First-principles data

compound	symmetry	functional	result
K3Li2HgF9	P-3m1	DFT-HSE06	max. abs. magnetic moment per Hg atom (within atomic spheres) 0.58 μ_B; max. abs. magnetic moment per F atom (within atomic spheres) 0.24 μ_B
TiCuSb	I4/mmm	DFT-r2SCAN	⟨q_Bader⟩(Ti) 1.26 e; ⟨q_Bader⟩(Cu) -0.24 e; ⟨q_Bader⟩(Sb) -1.03 e
Sc6As3P2Te	C2/m	DFT-r2SCAN	n(Sc 3d) per atom summed over filled states 1.8; n(As 4s) per atom summed over filled states 1.6; EF-referenced center of mass of the occupied As 4s partial DOS -11.12 eV; n(As 4p) per atom summed over filled states 4.1; EF-referenced center of mass of the occupied As 4p partial DOS -3.00 eV; n(P 3p) per atom summed over filled states 4.1
V2CoPt6	Fmmm	DFT-r2SCAN	Fermi-level density of states 0.67 per eV per atom
HgZnSn2Sb4	I-4	DFT-HSE06	calculated E_gap 0.00 eV
Ba2P6O17	P21/c	DFT-r2SCAN	conduction-band effective mass 0.59 m_e
CrPSe4	C2/m	r²SCAN+rVV10	n(Cr 3d) per atom summed over filled states 4.8; VBM-referenced center of mass of the occupied Cr 3d partial DOS -2.15 eV; n(P 3p) per atom summed over filled states 2.9; n(Se 4p) per atom summed over filled states 4.4; VBM-referenced center of mass of the occupied Se 4p partial DOS -2.88 eV
WFeSn	F-43m	r²SCAN shifted to the HSE06 gap	zero-frequency electronic refractive index 4.90; electronic contribution to the dielectric constant 24.0; refractive index at 589 nm 9.25; threshold energy for direct absorption of 1 per micrometer 1.71 eV; calculated absorption threshold measured from the band-gap energy 0.83 eV; threshold energy for direct absorption of 10 per micrometer 1.97 eV